Crystal, Case, Functional, Remark, Result
amorphous InGaZnO4 of low density (4.75 g/cm³), "O atom (neighbours In at 2.11 Å (which has 5 O), In at 2.14 Å (5 O), In at 2.26 Å (5 O)), defect-free, quenched sample 1, 1 eV broadening, energy scale calibrated to ZnO's measured peak", r²SCAN with a full core hole, such values missed their lab check; a learned potential made the glass, rising-edge energy at 0.25 Mb in the O K-edge absorption spectrum 530.78 eV; intensity-weighted mean energy of the O K-edge absorption (528–548 eV) 537.91 eV; O K-edge XANES peak energy (peak 1 of 3) 532.0 eV; O K-edge NEXAFS peak energy (2nd peak out of 3) 534.1 eV; energy of the 3rd of 3 peaks in the O K-edge XAS spectrum 538.3 eV
non-crystalline In-Ga oxide of metal composition In:Ga = 3:1, "O atom (neighbours Ga at 1.82 Å (which has 5 O), In at 2.06 Å (7 O), In at 2.10 Å (6 O)), defect-free, quenched sample 2, 1 eV broadening, energy scale calibrated to ZnO's measured peak", LAK with a full core hole on r²SCAN geometries, such values missed their lab check; a learned potential made the glass, rising-edge energy at 0.25 Mb in the O K-edge absorption spectrum 531.55 eV; intensity-weighted mean energy of the O K-edge absorption (528–548 eV) 539.30 eV; O K-edge XANES peak energy (peak 1 of 2) 532.7 eV; O K-edge NEXAFS peak energy (2nd peak out of 2) 538.9 eV
amorphous In-Ga-Zn oxide (In:Ga:Zn = 5:1:3), "O atom (neighbours Ga at 1.84 Å (which has 4 O), Zn at 2.00 Å (4 O), In at 2.20 Å (6 O), In at 2.44 Å (6 O)), defect-free, quenched sample 2, 1 eV broadening, energy scale calibrated to ZnO's measured peak", r²SCAN with a full core hole, such values missed their lab check; a learned potential made the glass, rising-edge energy at 0.25 Mb in the O K-edge absorption spectrum 532.14 eV; intensity-weighted mean energy of the O K-edge absorption (528–548 eV) 538.37 eV; O K-edge XANES peak energy (peak 1 of 3) 533.7 eV; O K-edge NEXAFS peak energy (2nd peak out of 3) 537.4 eV; energy of the 3rd of 3 peaks in the O K-edge XAS spectrum 547.1 eV
amorphous indium gallium zinc oxide with an atomic ratio of In:Ga:Zn = 10:1:1, "O atom (neighbours Zn at 1.98 Å (which has 4 O), Zn at 1.99 Å (5 O), In at 2.13 Å (5 O), In at 2.14 Å (5 O)), defect-free, quenched sample 4, 1 eV broadening, energy scale calibrated to ZnO's measured peak", r²SCAN with a full core hole, such values missed their lab check; a learned potential made the glass, "rising-edge energy at 0.25 Mb in the O K-edge absorption spectrum 531.68 eV; intensity-weighted mean energy of the O K-edge absorption (528–548 eV) 538.81 eV; O K-edge XANES peak energy (peak 1 of 4) 534.6 eV; O K-edge NEXAFS peak energy (2nd peak out of 4) 538.8 eV; energy of the 3rd of 4 peaks in the O K-edge XAS spectrum 541.2 eV; X-ray absorption peak energy E_p (O K edge, 4th of 4 peaks) 543.3 eV"
amorphous indium gallium zinc oxide with an atomic ratio of In:Ga:Zn = 5:1:6, O atom (of those within 4 Å) whose 1s level changes most at an O vacancy (charge 0), r²SCAN with a full core hole, such values missed their lab check; a learned potential made the glass; some sites may ionize in a larger cell; some sites include a lasting rearrangement of the glass, "15-site average of the O K-shell photoabsorption threshold E_th (0.25 Mb crossing, 1 eV smearing, calibrated to the experimental ZnO peak position) 531.62 eV; O K-edge onset (σ = 0.25 Mb, 1 eV broadening, calibrated to expt. ZnO peak, min. of 15 sites) 530.87 eV; oxygen K-edge X-ray absorption threshold, highest of 15 sites, taken where the cross section reaches 0.25 Mb with 1 eV broadening and calibration against the measured peak of ZnO 532.59 eV; 1σ scatter of the O K-edge XAS onset over 15 sites 0.53 eV; E_centroid (O K-edge XAS, 528–548 eV, 1 eV broadening, calibrated to expt. ZnO peak, avg. of 15 sites) 538.40 eV; O K-edge absorption centroid (528–548 eV, 1 eV broadening, calibrated to the measured ZnO peak, minimum over 15 sites) 537.87 eV"
amorphous indium gallium zinc oxide with an atomic ratio of In:Ga:Zn = 1:3:2, "O atom (neighbours Ga at 1.88 Å (which has 5 O), Zn at 1.91 Å (4 O), Ga at 2.00 Å (5 O), In at 2.19 Å (6 O)), defect-free, quenched sample 3, 1 eV broadening, energy scale calibrated to ZnO's measured peak", LAK with a full core hole on r²SCAN geometries, such values missed their lab check; a learned potential made the glass, rising-edge energy at 0.25 Mb in the O K-edge absorption spectrum 532.99 eV; intensity-weighted mean energy of the O K-edge absorption (528–548 eV) 538.99 eV; O K-edge XANES peak energy (peak 1 of 2) 535.2 eV; O K-edge NEXAFS peak energy (2nd peak out of 2) 541.1 eV
amorphous Ga2O3, "O atom (neighbours Ga at 1.86 Å (which has 4 O), Ga at 1.87 Å (4 O), Ga at 1.89 Å (5 O)), defect-free, quenched sample 1, 1 eV broadening, energy scale calibrated to ZnO's measured peak", r²SCAN with a full core hole, such values missed their lab check; a learned potential made the glass, rising-edge energy at 0.25 Mb in the O K-edge absorption spectrum 533.20 eV; intensity-weighted mean energy of the O K-edge absorption (528–548 eV) 538.99 eV; O K-edge absorption peak energy (single peak) 536.0 eV
non-crystalline In2O3, "O atom (neighbours In at 2.10 Å (which has 5 O), In at 2.20 Å (6 O), In at 2.24 Å (6 O), In at 2.27 Å (5 O)), defect-free, quenched sample 2, 1 eV broadening, energy scale calibrated to ZnO's measured peak", LAK with a full core hole on r²SCAN geometries, such values missed their lab check; a learned potential made the glass, rising-edge energy at 0.25 Mb in the O K-edge absorption spectrum 531.76 eV; intensity-weighted mean energy of the O K-edge absorption (528–548 eV) 537.76 eV; O K-edge XANES peak energy (peak 1 of 2) 533.6 eV; O K-edge NEXAFS peak energy (2nd peak out of 2) 539.0 eV
amorphous indium gallium zinc oxide with an atomic ratio of In:Ga:Zn = 2:1:1, "O atom (neighbours Zn at 1.94 Å (which has 4 O), In at 2.07 Å (5 O), In at 2.19 Å (6 O), Ga at 2.32 Å (5 O)), defect-free, quenched sample 1, 1 eV broadening, energy scale calibrated to ZnO's measured peak", LAK with a full core hole on r²SCAN geometries, such values missed their lab check; a learned potential made the glass, rising-edge energy at 0.25 Mb in the O K-edge absorption spectrum 531.67 eV; intensity-weighted mean energy of the O K-edge absorption (528–548 eV) 538.41 eV; O K-edge XANES peak energy (peak 1 of 3) 533.9 eV; O K-edge NEXAFS peak energy (2nd peak out of 3) 537.8 eV; energy of the 3rd of 3 peaks in the O K-edge XAS spectrum 540.5 eV
amorphous indium gallium zinc oxide with an atomic ratio of In:Ga:Zn = 1:1:4, "O atom (neighbours Zn at 2.01 Å (which has 4 O), Zn at 2.02 Å (4 O), Zn at 2.05 Å (4 O), Zn at 2.07 Å (4 O); 1.93 Å from the defect) at an O vacancy (charge +2; the missing O was bonded to 4 Zn; nearest metals Zn at 2.0 Å, Zn at 2.1 Å, Zn at 2.2 Å, Zn at 2.8 Å and Zn at 3.3 Å), 1 eV broadening, energy scale calibrated to ZnO's measured peak", r²SCAN with half a core hole, such values missed their lab check; a learned potential made the glass, rising-edge energy at 0.25 Mb in the O K-edge absorption spectrum 531.27 eV; intensity-weighted mean energy of the O K-edge absorption (528–548 eV) 538.67 eV; O K-edge XANES peak energy (peak 1 of 3) 534.6 eV; O K-edge NEXAFS peak energy (2nd peak out of 3) 538.1 eV; energy of the 3rd of 3 peaks in the O K-edge XAS spectrum 541.9 eV
non-crystalline In-Ga oxide of metal composition In:Ga = 1:1, "O atom (neighbours Ga at 1.88 Å (which has 5 O), Ga at 1.89 Å (4 O), In at 2.17 Å (5 O)), defect-free, quenched sample 1, 1 eV broadening, energy scale calibrated to ZnO's measured peak", r²SCAN with a full core hole, such values missed their lab check; a learned potential made the glass, "rising-edge energy at 0.25 Mb in the O K-edge absorption spectrum 532.24 eV; intensity-weighted mean energy of the O K-edge absorption (528–548 eV) 538.86 eV; O K-edge XANES peak energy (peak 1 of 4) 534.7 eV; O K-edge NEXAFS peak energy (2nd peak out of 4) 537.9 eV; energy of the 3rd of 4 peaks in the O K-edge XAS spectrum 544.6 eV; X-ray absorption peak energy E_p (O K edge, 4th of 4 peaks) 546.3 eV"
amorphous indium gallium zinc oxide with an atomic ratio of In:Ga:Zn = 2:1:2, "O atom (neighbours Zn at 1.90 Å (which has 5 O), Zn at 1.92 Å (4 O), In at 2.06 Å (5 O)), defect-free, quenched sample 4, 1 eV broadening, energy scale calibrated to ZnO's measured peak", r²SCAN with a full core hole, such values missed their lab check; a learned potential made the glass, rising-edge energy at 0.25 Mb in the O K-edge absorption spectrum 531.48 eV; intensity-weighted mean energy of the O K-edge absorption (528–548 eV) 538.28 eV; O K-edge XANES peak energy (peak 1 of 3) 534.2 eV; O K-edge NEXAFS peak energy (2nd peak out of 3) 537.1 eV; energy of the 3rd of 3 peaks in the O K-edge XAS spectrum 542.2 eV
non-crystalline In-Zn oxide of metal composition In:Zn = 1:3, "O atom (neighbours Zn at 1.93 Å (which has 4 O), Zn at 1.98 Å (4 O), Zn at 2.00 Å (5 O), Zn at 2.18 Å (5 O)), defect-free, quenched sample 2, 1 eV broadening, energy scale calibrated to ZnO's measured peak", LAK with a full core hole on r²SCAN geometries, such values missed their lab check; a learned potential made the glass, rising-edge energy at 0.25 Mb in the O K-edge absorption spectrum 531.80 eV; intensity-weighted mean energy of the O K-edge absorption (528–548 eV) 538.35 eV; O K-edge XANES peak energy (peak 1 of 2) 535.1 eV; O K-edge NEXAFS peak energy (2nd peak out of 2) 536.8 eV
amorphous indium gallium zinc oxide with an atomic ratio of In:Ga:Zn = 1:1:2, "O atom (of a hydroxyl; neighbours Zn at 2.03 Å (which has 4 O), Zn at 2.07 Å (4 O), In at 2.27 Å (6 O); H at 0.988 Å; 0.99 Å from the defect) at interstitial H (charge +1; as a hydroxyl; nearest metals Zn at 2.2 Å, Zn at 2.5 Å, Zn at 2.5 Å, In at 2.7 Å and Zn at 3.1 Å), 1 eV broadening, energy scale calibrated to ZnO's measured peak", r²SCAN with a full core hole, such values missed their lab check; a learned potential made the glass, rising-edge energy at 0.25 Mb in the O K-edge absorption spectrum 533.97 eV; intensity-weighted mean energy of the O K-edge absorption (528–548 eV) 539.11 eV; O K-edge absorption peak energy (single peak) 536.2 eV
amorphous In-Ga-Zn oxide (In:Ga:Zn = 1:3:6), "O atom (neighbours Ga at 1.89 Å (which has 4 O), Ga at 1.91 Å (4 O), Zn at 2.06 Å (5 O), Zn at 2.11 Å (4 O)), defect-free, quenched sample 1, 1 eV broadening, energy scale calibrated to ZnO's measured peak", r²SCAN with a full core hole, such values missed their lab check; a learned potential made the glass, rising-edge energy at 0.25 Mb in the O K-edge absorption spectrum 533.26 eV; intensity-weighted mean energy of the O K-edge absorption (528–548 eV) 538.50 eV; O K-edge absorption peak energy (single peak) 535.5 eV